DFT results

[v2-sregTM] CeCu2In (space group Fm-3m) (remark: doubtful): max. atomic spin moment ms = 0.659 μB [lab value: ordered moment 0.1 μB (for Ce)]